Calculated properties

- β-Si3N4 (P63/m, no. 176), phosphorus-on-silicon substitution adjacent to a vacant nitrogen site, charge -3, spin 1/2, on the N site with 3 Si at a mean 1.74 Å, about Cs symmetry, nucleus: N with 3 Si at 1.72 to 1.77 Å, 3.08 Å from the atom with the most spin, mean of 2 alike: HSE06 hybrid DFT (remark: its atoms moved far from the named sites) isotropic ¹⁴N hyperfine coupling a 15.0 MHz, axial ¹⁴N hyperfine coupling b (A∥ = a + 2b) 1.74 MHz, quadrupole coupling eQVzz/h of ¹⁴N -2.44 MHz, field-gradient asymmetry η 0.17, net spin on the atom (in its Voronoi cell) 0.039 electrons, net s spin on the atom (in its PAW sphere) 0.005 electrons